Ba2IrO4 in I4/mmm, Rb substituting for Ba, 1 in 10 by MS-PBEl → electronic DOS in a window of about ±0.4 eV centered on the Fermi energy 0.492 states/eV per atom